crystal; symmetry; case; theory; remark; result
Si27C18O45H54 supercell representing low-k OSG (SiCOH) with 2 terminal methyls per 3 Si; -; reaction Si-O + HCl → Si-Cl + H-O of one molecule with one Si-O bond, at one 1.62 Å bond picked as typical, with the attacked Si bonded to 3 O and 1 C, and the leaving O to 2 Si at an angle of 150° to the bond; PBE0-D3(BJ) on r2SCAN+rVV10 geometries; "the same calculation in r2SCAN+rVV10 missed its lab check on reaction energies; the glass is a bond-switching model"; reaction energy (from the free gas and the empty glass, negative if favourable) 0.48 eV
reaction chain-C6* → 2 CCC* on Ru/Si-terminated CsCl-type RuSi(110); -; chain-C6: a chain of bare carbon atoms; optB88-vdW//rev-vdW-DF2; not checked against measurements; reaction energy (each species adsorbed separately) 0.88 eV
Al(CH3)3 on Al-terminated RuAl(100) with a preadsorbed CH3 density of 6.5 × 10¹⁴ cm⁻²; -; 1.07 nm² cell; rev-vdW-DF2; -; "shortest bond from adsorbate C to surface Al 2.45 Å; longest Al-C bond length within the adsorbate 2.01 Å"
gas-phase addition pathway from RuOF4 + HCl to Ru(OH)ClF4; -; -; ωB97X-D3(BJ); spin-contaminated; Hirshfeld charge on the Ru in the product 0.88 e
tetragonal (P42/nmc) HfO2 with Ba on 3.12% of the cation sites and compensating vacancies on 1.56% of the O sites; -; clamped to the polar phase's (111) plane at 0% biaxial strain, in its own lowest orientation, one quasi-random Hf31BaO63 cell; r2SCAN; "the same calculation in r2SCAN+rVV10 missed its lab check; the tetragonal cell is distorted, and is tetragonal only on average"; energy relative to the polar Pca21 film 53.4 meV per formula unit
wurtzite Al0.67Sc0.33N(0001) thin-film capacitor with its top and bottom Rh(110) electrodes shorted together; -; 8 cation planes thick, ordered alloy with zigzag chains of the rarer cation, fcc Rh strained to fit the film, abrupt single-domain model; LDA on r2SCAN+rVV10 geometries; "not checked against measurements; the electrode is strained by up to 5.0%"; out-of-plane electric field in the film (negative if it opposes the polarization) -4.8 MV/cm
the reaction CH3C* → CH3* + C* on Si/Ti-terminated C54-TiSi2(131) (axes a < b < c); -; -; optB88-vdW//rev-vdW-DF2; "not checked against measurements; the surface itself rearranges"; reaction energy (each species adsorbed separately) 0.46 eV
Cl atom loss from gaseous MoCl(CO) to form Mo(CO); -; -; CCSD(T)//ωB97X-D3(BJ); not checked against measurements; bond dissociation energy at 0 K 4.82 eV
first transition state in the aqueous cleavage of the Si-O bond of SiF3-OH by water; -; "3 further explicit waters, in pure water, associative path; at this point: Si-O forms"; ωB97M-V/SMD//B3LYP-D4; -; "Si-O Wiberg bond order (bond to the leaving group) 0.88; intrinsic atomic orbital charge on the central Si 2.11 e; intrinsic atomic orbital charge on the leaving O -0.94 e; Si-O Wiberg bond order (forming bond) 0.06"
α-quartz SiO2; P3221; Ga on Si's site next to interstitial H, charge -1, spin 1/2, about C1 symmetry, nucleus: O with 2 Si at 1.60 Å, 2.89 Å from the atom with the most spin; r2SCAN on HSE06 geometries; this charge is never the stable one; "quadrupole coupling eQVzz/h of ¹⁷O -5.54 MHz; net spin on the atom (in its Voronoi cell) 0.092 electrons"
[Fe(CH2O2)(OH)(H2O)4]²⁺(aq); -; "octahedral, sextet, ligand bound by 1 carboxyl O, protonated at carboxyl O; ligand, in any protonation state: formate"; B3LYP-D4/C-PCM with no outer waters; -; highest harmonic wavenumber 3810 cm-1
hydrogen at the Σ13 (431)[-111] symmetric tilt boundary of face-centered cubic Cu; -; one solute atom per 0.98 nm²; r2SCAN; this method missed its lab check; segregation energy from an interstitial site in bulk Cu (negative if bound) (most stable site) -0.20 eV
Zr(NEtMe)4 adsorbed on Ru(0001), with a quarter layer of O in hcp hollows (2×2); -; coverage 0.57 per nm², intact; r2SCAN+rVV10; -; "net Bader charge on the adsorbate 0.41 e; work function change on adsorption -1.54 eV"
Y–Si co-doped polar o-phase ZrO2 (Pca2_1) with Y on 12.5% and Si on 6.25% of cation sites, compensated by vacancies on 3.12% of O sites; -; stress-free, one quasi-random Zr26Y4Si2O62 cell; PBEsol; not checked against measurements; "lattice constant a 5.237 Å; lattice constant b 5.084 Å; lattice constant c 5.104 Å"
otherwise H-terminated 4H-SiC(0001) with bilayer steps; -; "reaction SiH2Cl* + H* → SiH2* + HCl(g) (elimination from an adsorbed fragment; the group's Cl leaves with the other site's H, and its Si atom bonds to that site) at an atom of a step's edge and a top atom bonded to it (C-SiH2Cl and Si-H), 2.62 nm² cell"; r2SCAN+rVV10; -; length of the new Si-Si bond in the product 2.25 Å
cobalt at the coincidence-site-lattice interface between copper (111) and tantalum-terminated rock-salt TaN(111); -; one solute atom per 0.72 nm², matched at 13:9 surface cells, rotated by 13.9°, TaN strained by -2.3% and -2.3%; r2SCAN; "this method missed its lab check; an idealized interface, with no sites tried inside the TaN; the partner has distorted; the conductor would break within itself first"; "Rice-Wang change in the work of separation per solute atom (negative if embrittling) (solute on the TaN fracture surface) -0.15 eV; change in the work of separation per area (solute on the TaN fracture surface) -0.03 J/m²"